Calculated properties

* barium yttrium sulfide (Ba2YS3), film with its surfaces parallel to the (010) planes, about 13 Å thick (on the ordered crystal's own axes), with Se for the outermost S: HSE06 hybrid DFT theoretical band gap 0.00 eV